First-principles data

At the PET-OMat-S (machine-learned potential) level, Ti6NiPt [F4132] (2 + 2 superlattice) shows a shear modulus (VRH average) of 51.45 GPa, an aggregate Young's modulus Y (VRH) of 137.4 GPa, a ν_VRH of 0.336, a polycrystalline longitudinal sound velocity of 5.364 km/s, a transverse sound velocity v_t of the polycrystalline aggregate of 2.669 km/s and a Debye temperature from elastic wave velocities of 357.3 K.
According to GGA-PBEsol, monoclinic Sc2InAlN4 [Pm] has a shear modulus (VRH average) of 51.90 GPa, an aggregate Young's modulus Y (VRH) of 138.9 GPa, a median of the optical transition energies of 5.811 eV, a ν_VRH of 0.338, a polycrystalline longitudinal sound velocity of 6.893 km/s and a transverse sound velocity v_t of the polycrystalline aggregate of 3.408 km/s.
According to GGA-PBEsol, trigonal Sr3Ca3Sn2O [P3m1] (periodic 1/1 multilayer) has a shear modulus (VRH average) of 22.48 GPa, an aggregate Young's modulus Y (VRH) of 55.62 GPa, an ω_max(Γ) of the simulation cell of 279.4 cm⁻¹, a ν_VRH of 0.237, a polycrystalline longitudinal sound velocity of 3.965 km/s and a transverse sound velocity v_t of the polycrystalline aggregate of 2.328 km/s.
At the PET-OMAD-S (machine-learned potential) level, monoclinic V2Rh [C2/m] shows a shear modulus (VRH average) of 71.84 GPa, an aggregate Young's modulus Y (VRH) of 194.0 GPa, a ν_VRH of 0.350, a polycrystalline longitudinal sound velocity of 6.006 km/s, a transverse sound velocity v_t of the polycrystalline aggregate of 2.883 km/s and a Debye temperature from elastic wave velocities of 409.2 K.